r²SCAN predicts that HfSnSi₂CGe₃ (space group No. 8) has an energy of formation of 0.22 eV per atom.
r²SCAN predicts that the yttrium platinum boride Y₂Pt₆B (space group No. 225) has an energy of formation of -1.05 eV per atom.